Calculated properties

Compound  System  Method  Remark  Diffusion cross-section Q⁽¹⁾ at E = 100 eV [Å²]  Diffusion cross-section Q⁽¹⁾ at E = 300 eV [Å²]  Diffusion cross-section Q⁽¹⁾ at E = 1000 eV [Å²]  Diffusion cross-section Q⁽¹⁾ at E = 3000 eV [Å²]
an isolated pair of neutral Sr and Os atoms  lowest electronic state found, classical scattering by the repulsive part of the potential, by centre-of-mass energy  scalar-relativistic r2SCAN  not checked against measurements  4.87  3.24  1.88  1.04